First-principles data

## LaAuGa6 in P4/mmm, #123, at 15 GPa
r²SCAN results
remark: without LO-TO splitting
highest Γ-point phonon frequency: 307 cm⁻¹

## CaHfAu2 in P4/mmm, #123
PBEsol results
bulk elastic modulus: 89 GPa

## CaMg3Se4 in Cm, #8
GW (G₀W₀@r2SCAN) results
theoretical smallest direct gap: 4.281 eV

## BaMg2N2 in P-3m1, #164
r²SCAN results
atomic volume: 15.7 Å3/atom

## Al6PAs5 in P3m1, #156
HSE06 results
theoretical smallest direct gap: 2.554 eV

## Ti7NbC4 in R3m, #160
r²SCAN results
density of states within about 0.4 eV of the Fermi energy: 0.549 states/eV per atom

## Ti4AuAsN2 in P-6m2, #187
OFR2 results
theoretical energy gap: 0.00 eV

## CdZnS2 in P-4m2, #115
r²SCAN results
theoretical smallest direct gap: 1.924 eV

## Ir3PtSn8 in Pm-3m, #221
SevenNet-l3i5 (machine-learned potential) results
bulk elastic modulus: 103 GPa

## MgZnGeO4 in Imma
r²SCAN results
atomic volume: 10.2 Å3/atom

## B11 TiAg
PBEsol results
lowest q = 0 optical phonon frequency ν_opt (minus sign if imaginary): 97.67 cm⁻¹

## BaPdSb in P-6m2, #187, on the lattice of BaPdAs
PBEsol results
product of resistivity and electron mean free path in the ab plane: 12.15 10⁻¹⁶ Ω m²
ρλ along the c-axis: 72.36 10⁻¹⁶ Ω m²